Task: estimate the r2SCAN+SOC result for a (10-10) film of Re1 Si1 Ti1 (thickness ≈ 8 Å, indices referred to the ordered cell).
Answer: electron work function 4.57 eV

Task: estimate the LDA result for the (010) surface of PdS2 (palladium disulfide) in Pbca, orthorhombic (8.4 Å thick film).
Answer: electron work function 5.17 eV

Task: estimate the GGA-PBEsol result for the (11-20) surface of C1 Ge1 Si2 in R3m, rhombohedral (10.1 Å thick film).
Answer: electron work function 4.49 eV

Task: estimate the GGA-PBEsol result for the (100) surface of Mo2 Ta1 in Fmmm, orthorhombic (4.8 Å thick film).
Answer: electron work function 4.08 eV

Task: estimate the GGA-PBE result for the (10-10) surface of WTiN2 in P-3m1 (4.9 Å film).
Answer: electron work function 4.27 eV

Task: estimate the r²SCAN result for the (010) surface of CoPd2Ni3 in Amm2 (7.5 Å film).
Answer: electron work function 4.76 eV

Task: estimate the GGA-PBE result for a (110) film of V (vanadium) (~11 Å thick).
Answer: electron work function 4.77 eV

Task: estimate the LDA result for the (100) surface of Al2 Ni1 Ta1 in I-4m2, tetragonal (7.5 Å thick film).
Answer: electron work function 4.32 eV

Task: estimate the GGA-PBEsol result for a (111) film of Ag3Au (about 9 Å thick).
Answer: electron work function 4.74 eV

Task: estimate the GGA-PBEsol result for a sheet of Nb1 S3 Se3 W2.
Answer: electron work function 5.51 eV

Task: estimate the GGA-PBE result for the (11-20) surface of Ni2 Pd1 in P-3m1, trigonal (5.3 Å thick film).
Answer: electron work function 4.61 eV

Task: estimate the GGA-PBE result for the (100) surface of AlMo in Cmmm (9.9 Å film).
Answer: electron work function 3.94 eV

Task: estimate the GGA-PBEsol result for the (100) surface of La1 Ni2 P2 in I4/mmm, tetragonal (4.0 Å thick film).
Answer: electron work function 3.54 eV

Task: estimate the r²SCAN result for the (001) surface of As1 Ni1 Se1 in P213, cubic (5.9 Å thick film).
Answer: electron work function 4.96 eV

Task: estimate the GGA-PBE result for a (010) film of TiSi (titanium monosilicide) (roughly 8 Å in thickness, outermost Ti sites occupied by Ta).
Answer: electron work function 3.88 eV

Task: estimate the GGA-PBEsol result for a (110) film of Ca1 Cd2 La1 (roughly 11 Å in thickness, outermost Ca sites occupied by Sc).
Answer: electron work function 3.44 eV

Task: estimate the r²SCAN result for the (110) surface of ordered Ta0.5Nb0.5Ru in P4/mmm, tetragonal (8.7 Å thick film).
Answer: electron work function 4.69 eV

Q: What does GGA-PBEsol give for the (10-10) surface of ordered Zr0.5Ti0.5N in R-3m, rhombohedral (4.5 Å thick film)?
A: The electron work function is 3.56 eV.

Q: What does r²SCAN give for the (110) surface of body-centered tetragonal indium (14.6 Å thick film)?
A: The electron work function is 4.03 eV.
In experiments on In (I4/mmm), the work function is 4.1 eV (approximate).

Q: What does GGA-PBE give for the (100) surface of Nb1 O8 Ta1 V1 W1 in Imm2, orthorhombic (10.0 Å thick film)?
A: The electron work function is 3.91 eV.

Task: estimate the WC result for Ti at the Sb position in a sheet of Sb2 Sn1 Te4 (site fraction 1/8) (remark: doubtful).
Answer: electron work function 4.23 eV

Task: estimate the GGA-PBEsol result for the (100) surface of Ag3 Ni2 in C2/m, monoclinic (3.8 Å thick film).
Answer: electron work function 4.55 eV

Q: What does GGA-PBE give for the (010) surface of ordered Ta0.5Nb0.5WO4 in Cmmm, orthorhombic (7.0 Å thick film)?
A: The electron work function is 5.02 eV.

Task: estimate the GGA-PBE result for the (11-20) surface of pilsenite (Bi4Te3) (4.4 Å thick film).
Answer: electron work function 4.00 eV

Q: What does rev-vdW-DF2 give for a sheet of PbSi3C3Sn in P3m1 (1 layer) (remark: doubtful)?
A: The electron work function is 4.29 eV.

Task: estimate the GGA-PBE result for the (110) surface of half-Heusler TiPtGe in F-43m (6.4 Å film).
Answer: electron work function 4.28 eV

Q: What does GGA-PBE give for the (110) surface of Cu1 Os1 Zr2 in P4/mmm, tetragonal (9.2 Å thick film)?
A: The electron work function is 3.96 eV.

Q: What does GGA-PBEsol give for the (10-10) surface of delta′-niobium nitride (10.2 Å thick film)?
A: The electron work function is 3.74 eV.
Experiment gives NbN (phase not stated) a work function of 3.92 eV.

Task: estimate the LDA result for the (11-20) surface of FePd (iron palladium) in R-3m, rhombohedral (8.1 Å thick film).
Answer: electron work function 4.54 eV

Q: What does r²SCAN give for the (111) surface of fluorite-type Al2Cu (13.2 Å thick film)?
A: The electron work function is 4.27 eV.

Task: estimate the GGA-PBE result for the (100) surface of Bi2 Mg1 Ti1 Zr2 in Immm, orthorhombic (6.3 Å thick film).
Answer: electron work function 3.76 eV

Task: estimate the GGA-PBE result for the (110) surface of C1 Hf1 N1 Ti1 in P4/mmm, tetragonal (8.9 Å thick film).
Answer: electron work function 3.18 eV